DFT results

crystal; space group; system; functional; remark; result
Cs₄SSe; #166; N substituting for S, 1 in every 4 substituted; PET-OMat-S (machine-learned potential); -; substitution energy 5.35 eV
HgZn2SSe2; Cm; -; DFT (LDA); doubtful: the gap is so narrow that the bands may be inverted; hole mass (harmonic mean over directions) 0.090 m_e
In₂Si₂O₇; #227; -; SevenNet-0 (machine-learned potential); -; "longitudinal speed of sound in a polycrystal 7.549 km/s; transverse speed of sound in a polycrystal 3.748 km/s; elastic Debye temperature 583.5 K"
ScVFe4; F-43m; neutral Fe vacancy, 24-atom cell, from the pure elements; DFT-PBEsol; doubtful; formation energy 2.10 eV
Ru-Cu-Al compound Ru₄CuAl₅; -; film, in (110) orientation,, around 9 Å thick, {310} surface in the parent cubic setting, substitutional Ir on the outermost Ru sites; HSE12s; -; work function 4.49 eV
Y-Au-Al-Sn compound Y₂Au₃Al₄Sn; #115; neutral Al-on-Y antisite, 40-atom supercell, elemental reference states; r²SCAN+SOC; -; formation energy 3.65 eV
Ni-Zn compound Ni₇Zn₃; #12; (110) facet, 10.3 Å thick; DFT-r2SCAN; -; magnetic moment 0.31 μB/atom
Ta-Co-Al compound TaCo₆Al; #187; neutral Ta-on-Co antisite (site 2 of 2), periodic cell with 24 atoms; DFT-r2SCAN; -; "density of states within about 0.4 eV of the Fermi level 0.756 states/eV per atom; spin polarisation near the Fermi level -43.67 %; net spin moment of the cell 16.78 μB; largest spin moment on one atom 1.545 μB"
Sr-Mg-Zn compound Sr₄MgZn₃; #25; Ca substituting for Sr (next to 7 Zn), 1 in every 16 substituted; PET-OMat-S (machine-learned potential); -; substitution energy 0.01 eV
Y-Fe-Ga compound Y₂Fe₂Ga; #10; -; HSEsol; -; theoretical band gap 0.00 eV
Pt-Co-Ru-Al compound PtCo₂Ru₂Al₅; #12; -; PET-OMat-S (machine-learned potential); -; bulk modulus 157 GPa
Ta5B2Si; Fmmm; In substituting for Si, 1 in 4; r²SCAN+D3(BJ)-ATM+SOC; -; density of states within about 0.4 eV of the Fermi level 0.351 states/eV per atom
Ti; #191; Si at a substitutional site (11-fold site), 1 in every 36 substituted; PET-MAD-S 1.6 (machine-learned potential); -; substitution energy -1.36 eV
W-Rh-Sn compound WRh₆Sn; #123; Ta substituting for W, 1 in every 4 substituted; DFT-r2SCAN; -; density of states within about 0.4 eV of the Fermi level 0.647 states/eV per atom
Ca-La-Ga compound Ca₂LaGa₆; #162; neutral Ga vacancy, periodic cell with 54 atoms; DFT-PBEsol; -; density of states within about 0.4 eV of the Fermi level 0.539 states/eV per atom
Mg-Cr-Ga compound Mg₁₄CrGa; #187; neutral Mg vacancy (next to 2 Ga and 10 Mg), 32-atom supercell, elemental reference states; DFT (LDA); doubtful: it includes the strain energy of another functional's geometry; formation energy 0.92 eV